Compound	Functional	Shortest distance to an Pt atom at the transition state of the lowest-barrier hop [Å]	Transition-state height above the clean surface's topmost atom, for the lowest-barrier hop [Å]	Bader charge in the transition state (TS) of the easiest hop [e]	Unsigned Hirshfeld spin moment of the adatom in the transition state for the easiest hop [Bohr magnetons]
lone Zr ad-atom on Pt(100)	r2SCAN+rVV10	2.35	1.76	1.63	0.00